Simulation summary

SevenNet-l3i5+D3(BJ) (machine-learned potential) run on tin zinc oxide SnZnO2 (space group P4mm) finished: lowest optical phonon frequency at Γ (imaginary shown as negative) = -147.5 1/cm